| formula | symmetry | theory | average volume per atom [Å3/atom] |
|---|---|---|---|
| GeSn2N4 | Pm, #6 | PBEsol | 14.8 |